We ran rev-vdW-DF2//r2SCAN+rVV10 on the etch reaction BaF2(s) + 2 HCl(g) → BaCl2(g) + 2 HF(g) of BaF2 bulk phase (Fm-3m) (remark: only r2SCAN+rVV10 has a lab check's verdict) and found that its overall energy of reaction per atom etched is 3.38 eV.
We ran HSE06-D3(BJ)//r2SCAN+rVV10 on the reaction Zr* + 4 F* + 4 NH3(g) → Zr vacancy + Zr(NH2)4(g) + 4 HF(g) at a top Zr atom (originally bonded to 6 F; already out on the surface, 6.4 Å from its lattice site) on ZrO2(-111) (monoclinic, fluorinated surface, 18.0 F/nm²) (rebuilt surface geometry, in-plane cell area 1.33 nm²) (remark: r2SCAN+rVV10 missed its lab check on which materials etch; the surface has many rebuilt forms, and lower ones may exist; the surface is metastable, as it has a lower form) and found that its overall energy of reaction per atom etched is 7.43 eV.
We ran RPBE//r2SCAN+rVV10 on the reaction Ti* + 4 F* + 2 NH3(g) → Ti vacancy + TiF4(NH3)2(g) at a top Ti atom (originally bonded to 4 O and 2 F) on fluorinated anatase TiO2(101) (10.3 F nm⁻²) (1.16 nm^2 surface supercell) (remark: not checked against measurements) and found that its overall energy of reaction per atom etched is 0.42 eV.
When the etch reaction PbF2(s) + 2 pyridine(g) → PbF2(py)2(g) (py = pyridine) of PbF2 bulk phase (Fm-3m) is calculated with r2SCAN+rVV10, the overall energy of reaction per atom etched is 0.95 eV.
We ran HSE06-D3(BJ)//r2SCAN+rVV10 on the etch reaction ZnF2(s) + 2 N2H4(g) → ZnF2(N2H4)2(g) of ZnF2 bulk phase (P42/mnm) (remark: only r2SCAN+rVV10 has a lab check's verdict) and found that its overall energy of reaction per atom etched is 0.53 eV.
We ran r2SCAN+rVV10 on the reaction Hf* + 4 Cl* + CF3COOH(g) → Hf vacancy + HfCl3(CF3COO)(g) + HCl(g) at a top Hf atom (originally bonded to 4 O and 3 Cl) on chlorinated monoclinic HfO2(-111), with 9.2 Cl per nm² (1.31 nm² cell) (remark: this method missed its lab check on which materials etch; includes the strain of a crowded layer; may include a rearrangement of the surface) and found that its overall energy of reaction per atom etched is 1.67 eV.
We ran rev-vdW-DF2//r2SCAN+rVV10 on the reaction Ga* + 3 F* + 2 Ga(NMe2)3(g) → Ga vacancy + 3 GaF(NMe2)2(g) at a top Ga atom (originally bonded to 6 F) on sixfold-coordinated site on GaF3(01-12) (2.01 nm^2 surface supercell) (remark: r2SCAN+rVV10 missed its lab check on which materials etch) and found that its overall energy of reaction per atom etched is 2.92 eV.
We ran ωB97M-V//r2SCAN+rVV10 on the reaction La* + 3 HCl(g) + TMEDA(g) → La vacancy holding 3 H + LaCl3(TMEDA)(g) (TMEDA = tetramethylethylenediamine) at a top La atom (originally bonded to 6 O) on clean h-La2O3(0001) (1.20 nm^2 surface supercell) (remark: not checked against measurements) and found that its overall energy of reaction per atom etched is -3.23 eV.
When the etch reaction ZnCl2(s) + SMe2(g) → ZnCl2(SMe2)(g) of ZnCl2 bulk phase (Pna21) is calculated with RPBE//r2SCAN+rVV10 (remark: only r2SCAN+rVV10 has a lab check's verdict), the overall energy of reaction per atom etched is -0.01 eV.
When the reaction Al* + 3 F* + 3 SiI4(g) → Al vacancy + AlI3(g) + 3 SiFI3(g) at a top Al atom (originally bonded to 5 F) on α-AlF3(11-20) (1.39 nm² cell) is calculated with r2SCAN+rVV10 (remark: this method missed its lab check on which materials etch), the overall energy of reaction per atom etched is 3.52 eV.
When the etch reaction MnCl2(s) + 2 CH3SH(g) → Mn(SCH3)2(g) + 2 HCl(g) of MnCl2 bulk phase (R-3m) is calculated with HSE06-D3(BJ)//r2SCAN+rVV10 (remark: only r2SCAN+rVV10 has a lab check's verdict), the overall energy of reaction per atom etched is 3.88 eV.
When the reaction La* + 3 F* + NH3(g) → La vacancy + LaF2(NH2)(g) + HF(g) at a top La atom (originally bonded to 9 F) on LaF3(0001) slab (1.33 nm^2 surface supercell) is calculated with ωB97M-V//r2SCAN+rVV10 (remark: r2SCAN+rVV10 missed its lab check on which materials etch), the overall energy of reaction per atom etched is 8.03 eV.